DFT results

SnSi3Ge4 (Cm), Al substituting for Si (site 1 of 3), 1 in 12 | LDA | density of states within about 0.4 eV of the Fermi level: 0.115 states/eV per atom
SnGe3 (No. 186), neutral Ge monovacancy (V_Ge) (next to 3 Ge and 1 Sn), 32-atom supercell | PBEsol | density of states within about 0.4 eV of the Fermi level: 0.166 states/eV per atom
Al2NP (No. 166), Se dopant on a P site (Se_P), 1 in every 7 substituted | PBE | density of states within about 0.4 eV of the Fermi level: 0.205 states/eV per atom
Hf2TaNbC4 (No. 12), neutral C monovacancy (V_C) (site 4 of 4), 32-atom supercell | PBE (remark: doubtful: it relaxed to a cell whose proportions differ from the given one's by over 8%) | density of states within about 0.4 eV of the Fermi level: 0.298 states/eV per atom
C14 Be2Fe | PBEsol | density of states within about 0.4 eV of the Fermi level: 0.374 states/eV per atom | spin polarisation near the Fermi level: -9.98 % | largest spin moment on one atom: 1.874 μB
MoN (molybdenum mononitride) (No. 194), O dopant on a N site (O_N), 25% O-doped | RPBE | density of states within about 0.4 eV of the Fermi level: 0.599 states/eV per atom
LaPt3Si (No. 6) | PBEsol | density of states within about 0.4 eV of the Fermi level: 0.484 states/eV per atom
Ti2VCN2 (No. 156), neutral Ti monovacancy (v_Ti) (next to 6 N), 24-atom supercell | PBE | density of states within about 0.4 eV of the Fermi level: 0.348 states/eV per atom
S (sulphur) (No. 221) | r2SCAN+D3(BJ) | density of states within about 0.4 eV of the Fermi level: 0.432 states/eV per atom
MgLaGa (No. 157), neutral Mg-on-La antisite (Mg_La), 27-atom supercell | LDA | density of states within about 0.4 eV of the Fermi level: 0.514 states/eV per atom
TiMo (No. 221) | optB88-vdW | density of states within about 0.4 eV of the Fermi level: 1.490 states/eV per atom
HfTi3Si8 (No. 38), In dopant on a Si site (In_Si) (next to 2 Hf, 6 Si and 4 Ti), 4.17% In-doped | revPBE | density of states within about 0.4 eV of the Fermi level: 0.285 states/eV per atom
LuCu5 (F-43m), neutral Cu vacancy (16-fold site), 24-atom cell | r2SCAN+SOC | density of states within about 0.4 eV of the Fermi level: 0.437 states/eV per atom
In2Sc2Se3Te3 (Imm2) | PBEsol | density of states within about 0.4 eV of the Fermi level: 0.326 states/eV per atom
WMo2 (No. 164) | PBE | density of states within about 0.4 eV of the Fermi level: 0.581 states/eV per atom
WVS4 (P-6m2), Bi substituting for V, 1 in 4 | LDA | density of states within about 0.4 eV of the Fermi level: 0.359 states/eV per atom | net spin moment of the cell: 0.004 μB | largest spin moment on one atom: 0.001 μB